DFT results

At the r2SCAN+rVV10 level, LiNiSe2 [P-3m1] shows a Se-p fraction of N(EF) of 71 %. According to r2SCAN, Ni2Mo5Se13 [P-6m2] has a Se-p fraction of N(EF) of 52 %. At the r2SCAN level, Pt5Se8 [C2/m] shows a Se-p fraction of N(EF) of 53 %.